zinc-blende GaAs (F-43m), Si on As's site next to Zn on Ga's site, charge -1, spin 1/2, about C3v symmetry, nucleus: As with 4 Ga at 2.45 to 2.46 Å, 8.05 Å from the atom with the most spin, mean of 3 alike by DD-PBE0 on HSE06 geometries (remark: the isotropic part lacks core polarization) → isotropic part of the ⁷⁵As hyperfine interaction 7.44 MHz, axial component T of the As-75 hyperfine tensor (A∥ = a_iso + 2T) 5.17 MHz